Calculated properties

formula; space group; case; method; remark; result
α-Al2O3; R-3c, No. 167; lanthanum dopant on an aluminum site (LaAl), in its lowest form at each charge; HSE06; not checked against measurements; "ΔE^f (q = 0, hydrostatic, ΔV/V0 = -1.5%) 439 meV; ΔE^f (q = 0, hydrostatic, ΔV/V0 = +1.5%) -429 meV; change in defect formation energy at -2% biaxial strain in the (001) plane for charge state 0 1267 meV; change in defect formation energy at +2% biaxial strain in the (001) plane for charge state 0 -1177 meV; ΔE_form (-1% strain, uniaxial stress ∥ [100], q = 0, most stable orientation) 215 meV; ΔE_form (+1% strain, uniaxial stress ∥ [100], q = 0, most stable orientation) -213 meV"
monoclinic HfO2; -; lanthanum-niobium pair (LaHf–NbHf), in its lowest form at each charge; HSE06; "the supercell may bias an open shell's anisotropy; not checked against measurements"; "change in defect formation energy at -1.5% volumetric strain under hydrostatic deformation, charge state +1, Fermi level at the VBM 188 meV; change in defect formation energy at +1.5% volumetric strain under hydrostatic deformation, charge state +1, Fermi level at the VBM -238 meV; change in defect formation energy at -2% biaxial strain in the (001) plane for charge state +1, with the Fermi level at the VBM 191 meV; change in defect formation energy at +2% biaxial strain in the (001) plane for charge state +1, with the Fermi level at the VBM -292 meV; formation energy relative to the unstrained crystal at -1% strain under [100] uniaxial stress, charge +1, Fermi energy at the valence band edge -13 meV; formation energy relative to the unstrained crystal at +1% strain under [100] uniaxial stress, charge +1, Fermi energy at the valence band edge 0 meV"